First-principles data

(11-20)-oriented CdZnSe<sub>2</sub> surface [P3m1], 12.4 Å thick film / PBE (remark: doubtful: it includes the strain energy of another functional's geometry) / surface energy σ: 0.3 J/m²
Sr2TiSnO6 [I4/m], (100) surface, 11.3 Å film / PET-MAD-S 1.6 (machine-learned potential) / surface energy σ: 1.3 J/m²
(100)-oriented Y<sub>2</sub>Si<sub>3</sub>N<sub>4</sub>O<sub>3</sub> melilite surface, 11.5 Å thick film / PBEsol (remark: doubtful: it includes the strain energy of another functional's geometry) / surface energy σ: 2.5 J/m²
(001)-oriented TiGe<sub>2</sub>O<sub>6</sub> surface [C2], 17.3 Å thick film / PBEsol / surface energy σ: 0.7 J/m²
RuIn3 [P42/mnm], (001) surface, 3.6 Å film / PET-OMAD-S (machine-learned potential) / surface energy σ: 1.4 J/m²
(100)-oriented Ga<sub>2</sub>Al<sub>3</sub>P<sub>2</sub>As<sub>3</sub> surface [Imm2], 8.0 Å thick film / PET-OMAD-S+D3(BJ) (machine-learned potential) / surface energy σ: 1.1 J/m²
(10-11)-oriented Sn<sub>4</sub>As<sub>3</sub> surface [R-3m], 10.6 Å thick film / PBE (remark: doubtful: it includes the strain energy of another functional's geometry) / surface energy σ: 0.4 J/m²
(11-20)-oriented Ga<sub>2</sub>AlN<sub>3</sub> surface [P3m1], 4.7 Å thick film / LDA (remark: doubtful: it includes the strain energy of another functional's geometry) / surface energy σ: 2.3 J/m²
(11-20)-oriented Lu<sub>2</sub>Pt<sub>2</sub>BiSb surface [R3m], 6.9 Å thick film / PBEsol / surface energy σ: 1.3 J/m²
(11-20)-oriented rhombohedral lithium metaniobate surface [R3c], 7.8 Å thick film / r2SCAN / surface energy σ: 1.3 J/m²
YB12 [Fm-3m], (001) surface, 7.5 Å film / LDA (remark: doubtful: it includes the strain energy of another functional's geometry) / surface energy σ: 4.0 J/m²
(111)-oriented L12-ordered Fe<sub>3</sub>Pt surface, 8.6 Å thick film / PBE / surface energy σ: 1.9 J/m²
(110)-oriented AlCu surface [P4/mmm], 4.0 Å thick film / RPBE+D3 (remark: doubtful: it includes the strain energy of another functional's geometry) / surface energy σ: 1.6 J/m²
(100)-oriented MnFeNi<sub>2</sub> surface [I-4m2], 5.2 Å thick film / PBEsol (remark: not the ground state) / surface energy σ: 2.5 J/m²
(11-20)-oriented L11 PtCo surface [R-3m], 8.1 Å thick film / PBE / surface energy σ: 2.0 J/m²
(100)-oriented Mg<sub>2</sub>SnSiN<sub>4</sub> surface [I-4], 7.1 Å thick film / PBEsol / surface energy σ: 3.0 J/m²